Calculated properties

compound; theory; remark; unrelaxed work of separation [J/m²]
a-SiO2 covered by CaCd; r2SCAN meta-GGA; a learned potential made the glass; 2.124
a-SiO2 covered by MoNb; r2SCAN meta-GGA; a learned potential made the glass; 1.961
a-SiO2 covered by W3Os; r2SCAN meta-GGA; a learned potential made the glass; 1.394
a-SiO2 covered by W3Zr; r2SCAN meta-GGA; a learned potential made the glass; 2.034